When orthorhombic Hf3Ti2NbCoSb2 (space group Amm2) is calculated with PBEsol, the volume is 19 Å3/atom.